Computed values

Si(111), with one F on each top Si atom, etch step (*Si)2SiF2 + HCl(g) → (*Si)SiClF2 + *SiH (HCl breaking the Si-Si back bond; once the site has reacted with 1 F2), 1.15 nm² cell by r2SCAN+rVV10 (remark: an adsorbed atom starts beneath the surface; other bonds change too) -> change in the cell's outward dipole (with the products adsorbed, from the surface before the step) 0.05 e Å
one Cu atom on suspended single-layer 1H-MoS$_{2}$ containing one Mo vacancy, in the ground-state configuration by r2SCAN+rVV10 -> distance from the sheet's mid-plane 0.00 Å, Bader charge of Cu 0.72 e, Hirshfeld moment of Cu 0.64 μB, net spin moment 5 μB, shortest Cu-S distance 2.40 Å
amorphous InGaZnO4, O atom (bonded to 2 In, 1 Ga and 1 Zn; 2.70 Å from the defect) at an O vacancy holding two H (charge +2; as one H on metal and a hydroxyl; the missing O was bonded to 2 Ga and 1 Zn; nearest metals Ga at 2.0 Å, Zn at 2.1 Å, Ga at 2.5 Å, Ga at 3.1 Å and In at 3.4 Å) by LAK on r2SCAN geometries (remark: such values missed their lab check; a learned potential made the glass) -> quadrupole coupling C_Q of ¹⁷O -2.69 MHz
gaseous WO(OH)2, name: dihydroxooxotungsten by ωB97X-D3(BJ) -> shortest W-O distance (center to ligand) 1.682 Å, longest W-O distance (center to ligand) 1.862 Å, smallest O-W-O angle 118 degrees, largest O-W-O angle 125 degrees
the gas-phase reaction Co(CO)2(NO)(SMe2) → Co(CO)(NO)(SMe2) + CO by ωB97M(2)//PBE0-D3(BJ) (remark: this method missed its lab check; the functionals disagree widely) -> bond dissociation enthalpy at 298 K 210.8 kJ/mol
free-standing (0001) film of 4 cation layers cut from hexagonal (P-3m1) La2O3, planes indexed in a 3.9 × 3.9 × 6.1 Å lattice, strained by +2% along both in-plane axes, bare surfaces by r2SCAN+rVV10 (remark: not checked against measurements; the k-mesh can miss a band edge) -> ionisation energy (mean of both faces) 5.46 eV, electron affinity (mean of both faces) 1.14 eV, calculated band gap (counting any surface states) 4.3 eV
amorphous Ga$_{2}$O$_{3}$, Ga atom (with a share of the trapped electrons; neighbours O at 1.93, 1.96 and 2.09 Å; nearest metal Ga at 2.57 Å; 3.83 Å from the defect) at an O vacancy holding one H (charge -1; as H on metal; the missing O was bonded to 3 Ga; nearest metals Ga at 1.8 Å, Ga at 1.9 Å, Ga at 2.4 Å, Ga at 3.3 Å and Ga at 3.6 Å) by r2SCAN (remark: such values missed their lab check; a learned potential made the glass; metals trap two of the electrons, and in HSE06 such forms are almost never as stable as charge +1) -> quadrupole coupling C_Q of ⁷¹Ga -30.0 MHz, field-gradient asymmetry η 0.56
C1 Ta2 (#164), silver substituting for tantalum (Ag$_\text{Ta}$), chemical potentials bounded by the elemental phases or spontaneous vacancy formation, competing compounds not considered by PBEsol on r2SCAN geometries (remark: not checked against measurements) -> solution energy (Ta-rich, Ag from bulk Ag) 3.88 eV, solution energy (C-rich, Ag from bulk Ag) 2.88 eV
amorphous Al2O3 with 7.2 OH per nm², reaction Ru(tmm)(CO)3 → Ru(tmm)(CO)2* + CO (Ru(tmm)(CO)3 = tricarbonyl(trimethylenemethane)ruthenium) at a full inhibitor layer of butylphosphonic acid (bound by BuPO3H2 + OH* → PC4H10O3* + H2O; 5.4 per nm²), less one molecule per cell,, 1.11 nm² cell, gas at 10 Pa by transition-state theory on ωB97M-V//r2SCAN+rVV10 (remark: not checked against measurements; a structure isn't fully relaxed; from a constrained structure, not a true saddle; one patch of a glass that a learned potential made; other bonds change too; the final products' energy is unknown; the reference layer relaxed to a lower form; the slab has a lower form; with estimated vibrations) -> log10 of the net rate per site in s⁻¹, ignoring competing reactions (150 °C) -68.4, log10 of the net rate per site in s⁻¹, ignoring competing reactions (250 °C) -55.4, log10 of the net rate per site in s⁻¹, ignoring competing reactions (350 °C) -46.5
(100) crystal plane of beta-phase ZrF$_{4}$, as a surface, ligand transfer F* + Hacac → acac* + HF, which hands acac to a top Zr atom (originally bonded to 6 F), 1.54 nm^2 surface supercell by r2SCAN+rVV10 -> zero-point correction to the activation barrier (from the adsorbed state) -0.12 eV, zero-point correction to the transition-state energy (relative to the separated reactants) -0.08 eV, zero-point correction to the adsorption energy before reaction 0.04 eV, zero-point correction to the reaction energy (from the separated reactants to the separated products) -0.09 eV
Al1 C1 Ti2 (#194), vacancy-mediated molybdenum diffusion, substituting for Al, as a complex with a vacant Al site by PBEsol on r2SCAN geometries (remark: not checked against measurements; an upper bound; activation energies built on it missed their lab check) -> migration barrier (within the (001) plane) 0.87 eV, top of the highest hop in which the guest moves (above the lowest guest-vacancy pair) 0.63 eV
a single Mo adatom on Cu(110) under 3% of biaxial compression by transition-state theory on RPBE with r2SCAN+rVV10's prefactor (remark: not checked against measurements; the adatom is metastable, as it's lower once it enters or rearranges the surface; the adatom is partly embedded, or the surface buckles under it; the prefactor is assumed, and may be tenfold off; only a scale, as the barrier is under 3 kT) -> rate per path of exchange with a surface atom (25 °C) 9.2e+11 s⁻¹, rate per path of exchange with a surface atom (100 °C) 1.4e+12 s⁻¹, rate per path of exchange with a surface atom (250 °C) 2.3e+12 s⁻¹, rate per path of exchange with a surface atom (400 °C) 3e+12 s⁻¹
second transition state in the aqueous cleavage of the B-O bond of B(OH)2-OSi(OH)3 (a cluster model of borosilicate glass) by OH⁻, 3 further explicit waters, etchant at 1 mol/L, associative path; at this point: B-O breaks by B3LYP-D4/C-PCM -> B-O distance (bond to the leaving group) 2.107 Å, magnitude of the imaginary frequency 202 cm-1
As2 Cu1 Lu1 (#129), r2SCAN lattice parameters and atomic positions by LAK + Boltzmann transport with a constant mean free path (remark: not checked against measurements) -> transverse orbital magnetoresistance Δρ/ρ (averaged over three axes, with field times mean free path at 100 T nm) 1.4 %, transverse orbital magnetoresistance Δρ/ρ (averaged over three axes, with field times mean free path at 1000 T nm) 55 %, longitudinal orbital magnetoresistance Δρ/ρ (averaged over three axes, with field times mean free path at 100 T nm) 0.57 %, longitudinal orbital magnetoresistance Δρ/ρ (averaged over three axes, with field times mean free path at 1000 T nm) 8.9 %
the reaction NbCp(CO)4* → Nb(cyclo[CCHCHCHCH])(CO)4* + H* on Si-terminated NbSi2(10-12) by harmonic transition-state theory on rev-vdW-DF2 (remark: this method missed its lab check on barriers; the surface itself rearranges; the barrier may be far too high, as the path may not begin at the reactant's lowest pose; only an estimate, as no saddle converged) -> log10 of the forward rate constant in s⁻¹ (200 °C) 4.7, log10 of the forward rate constant in s⁻¹ (300 °C) 5.9, log10 of the forward rate constant in s⁻¹ (400 °C) 6.7, log10 of the backward rate constant in s⁻¹ (300 °C, per site at unit coverages) 3.9, log10 of the reaction probability per collision from the gas (300 °C) -0.3
dissociation of gas-phase YCl$_{3}$(OH$_{2}$)⁺ into YCl$_{2}$(OH$_{2}$)⁺ and Cl by ωB97M-V//ωB97X-D3(BJ) (remark: not checked against measurements) -> dissociation energy at 0 K 1.24 eV
EtCOOH adsorbed on β-Si3N4(0001) with 6.0 NH2 and 6.0 NH per nm², coverage 0.67 per nm², intact by rev-vdW-DF2//r2SCAN+rVV10 (remark: not checked against measurements) -> adsorption energy (negative if bound) -0.70 eV
the gas-phase dissociation iPr-amd → CH3CNCH(CH3)2 + NiPr, parent molecule: the neutral radical of the N,N'-diisopropylacetamidinato ligand by B2GP-PLYP-D3(BJ)//ωB97X-D3(BJ) (remark: not checked against measurements) -> bond dissociation energy at 0 K 3.32 eV
(0001)-oriented wurtzite AlN between shorted (001)-oriented iridium electrodes, single-domain film of 8 cation layers, sharp interfaces, fcc Ir electrodes strained to the film lattice, layer 1 at the interface P points away from by r2SCAN+rVV10 (remark: not checked against measurements) -> density of states at the Fermi level in cation plane 7 0.0045 per eV per cation, density of states at the Fermi level in cation plane 8 0.012 per eV per cation
gaseous AlMe2(iBu) by PBE0-D3(BJ) -> dipole moment 0.11 D, HOMO energy -7.10 eV, calculated HOMO-LUMO gap 6.68 eV, zero-point energy 502.5 kJ/mol, standard entropy at 298 K 448 J/(mol K), harmonic wavenumber of the strongest infrared band 751 cm-1
gas-phase dissociative ionization e⁻ + Hdmap → (CH3)2NCH2C(CH3)OH + H⁺ + 2 e⁻, parent molecule: 1-dimethylamino-2-propanol by B2GP-PLYP-D3(BJ)//ωB97X-D3(BJ) (remark: this method's mean absolute error is over its lab check's limit) -> thermochemical threshold energy at 0 K 17.38 eV
amorphous indium gallium zinc oxide with an atomic ratio of In:Ga:Zn = 3:1:1, Zn atom (bonded to 4 O; 2.66 Å from the defect) at interstitial H (charge -1; as a hydroxyl; nearest metals In at 2.5 Å, Zn at 2.7 Å, In at 2.7 Å, In at 2.8 Å and Zn at 3.1 Å) by r2SCAN (remark: not checked against measurements; a learned potential made the glass; it may ionize in a larger cell; metals trap two of the electrons, and in HSE06 such forms are almost never as stable as charge +1; without the cell's charged background, about 0.2 eV higher per unit of positive charge; with the core hole its sign may differ) -> initial-state Zn 1s binding-energy shift (relative to its element's mean in the defect-free film) 0.13 eV, initial-state Zn 1s binding-energy shift (relative to the same atom without the defect) 0.28 eV
F interstitial in 2:1:1 (In:Ga:Zn) amorphous In-Ga-Zn oxide, site of a twofold-coordinated fluoride anion at charge -1, F–In distances of 2.21 and 2.25 Å, Fermi energy at the conduction band edge, with respect to ½F$_{2}$ by DD-PBE0 (remark: a learned potential made the glass; not checked against measurements; one site in one model; includes a lasting rearrangement of the glass) -> formation energy (charge -1) -3.37 eV
gas-phase reaction TeH(NHtBu) → Te + tBuNH2 by PBE0-D3(BJ) -> magnitude of the transition state's imaginary frequency 1493 cm-1, Te-H distance in the transition state (breaking bond) 1.746 Å, Te-N distance in the transition state (breaking bond) 2.173 Å, N-H distance in the transition state (forming bond) 1.506 Å
first intermediate in the aqueous oxidation of the Ge-Si bond of Ge(SiH3)(OH)2-SiH3 (a cluster model of SiGe) by HO2⁻, 3 further explicit waters, etchant at 1 mol/L, multistep oxidation; at this point: adduct by B3LYP-D4/C-PCM -> Ge-Si distance (bond to the leaving group) 2.400 Å
gaseous Ta(NtBu)(NEt2)2⁻, singlet, anion of: (tert-butylimido)bis(diethylamido)tantalum by ωB97X-D3(BJ) -> shortest Ta-N distance (center to ligand) 1.794 Å, longest Ta-N distance (center to ligand) 2.033 Å, smallest N-Ta-N angle 114 degrees, largest N-Ta-N angle 127 degrees
the reaction Mo(acac)* + O* → Mo(CH3C(O)CHC(CH2)O)* + OH* on Mo(111), acac: acetylacetonate by optB88-vdW//rev-vdW-DF2 (remark: this method puts whole depositions too far uphill) -> reaction energy (each species adsorbed separately) 0.03 eV
pair of neutral Ar and Lu atoms in vacuum, lowest-lying state found, measured from the free-atom dissociation limit by scalar-relativistic Hartree-Fock (remark: not checked against measurements) -> interaction energy (0.7 Å apart) 557.4 eV, interaction energy (0.8 Å apart) 346.4 eV, interaction energy (0.9 Å apart) 220.5 eV, interaction energy (1 Å apart) 144.5 eV, interaction energy (1.1 Å apart) 97.88 eV, interaction energy (1.2 Å apart) 68.54 eV
SiMe2(NMe2)2 adsorbed on α-quartz SiO2(0001) with 9.7 geminal silanols per nm², molecular adsorption, coverage 0.70 nm⁻² by RPBE-D3//r2SCAN+rVV10 (remark: the same calculation in r2SCAN+rVV10 missed its lab check) -> adsorption energy (negative if bound) -0.71 eV
gas-phase electron-impact dissociative ionization VF$_{5}$ + e⁻ → F⁺ + VF$_{4}$ + 2e⁻ by B2GP-PLYP-D3(BJ)//ωB97X-D3(BJ) (remark: not checked against measurements; a structure keeps a stray imaginary mode) -> thermochemical threshold energy at 0 K 20.22 eV
a shorted capacitor of polar (Pca21) Hf0.5Zr0.5O2 (001) between Ti-ended TiN(111) electrodes, 8 cation planes thick, ordered alloy, rock-salt TiN strained to fit the film, abrupt single-domain model, polarization counted from cubic fluorite, with 1/6 O removed for each outermost cation at its top interface, polarized toward the top interface by PBEsol on r2SCAN+rVV10 geometries (remark: not checked against measurements; a band edge is near the Fermi level in r2SCAN+rVV10, so carriers may spill into the film; the reference film became distorted at an interface) -> shift of the top interface's electron barrier from the stoichiometric interface's -0.17 eV
a-InZnO (In:Zn = 1:3), In atom (bonded to 6 O; 3.91 Å from the defect) at an O vacancy (charge +2; the missing O was bonded to 1 In and 4 Zn; nearest metals Zn at 2.0 Å, Zn at 2.0 Å, In at 2.3 Å, Zn at 2.8 Å and Zn at 2.9 Å) by LAK on r2SCAN geometries (remark: such values missed their lab check, which had only other elements; a learned potential made the glass) -> quadrupole coupling C_Q of ¹¹⁵In -88 MHz